DFT results

r2SCAN meta-GGA gives YFe2Ge2 [I4/mmm] a total magnetic moment per atom of 1.06 μ_B/atom.
r2SCAN meta-GGA gives Ba13Nb14O42(011) [P-1] a surface energy per unit area of 1.39 J/m².
r2SCAN meta-GGA predicts that Mn3Al4Si2 [C2] has a theoretical density of 4.69 g/cc, an E_hull (compound itself excluded from the hull) of 95 meV per atom, an atomization energy per atom of 3.92 eV atom⁻¹ and a DOS at E_F of 0.42 per eV per atom.
r2SCAN+rVV10 predicts that the (31-1) surface of B4C [Cm] (remark: may be polar) has a surface energy per unit area of 3.46 J/m².